DFT results

Crystal, Space group, Case, Functional, Result
RuCoCu2Al6, #156, "(11-20) facet, film thickness 6.1 Å", WC, work function 4.49 eV
Ti3AgAl4, #10, "neutral Vac_Al defect (next to 2 Ag, 4 Al and 6 Ti), supercell of 32 atoms", LDA, density of states within about 0.4 eV of the Fermi level 0.799 states/eV per atom
YCuSe2, P3m1, "(11-20) surface, 6.1 Å film", N12-SX, calculated smallest direct gap 2.207 eV
FeCo4Pt5, #47, "(110) facet, film thickness 8.6 Å", EAM (force field), surface energy 2.43 J/m2